Simulation summary

Within DFT (PBEsol), tetragonal SrCa2Ga2 (I4/mmm) is found to have a density of electronic states g(E) within roughly 0.2 eV on either side of the Fermi level of 0.844 states/eV per atom, a Voigt–Reuss–Hill shear modulus of 16.45 GPa, an aggregate Young's modulus Y (VRH) of 41.86 GPa, an elastic constant C11 of 42.47 GPa, an elastic constant C12 of 20.24 GPa and an elastic constant C13 of 23.64 GPa.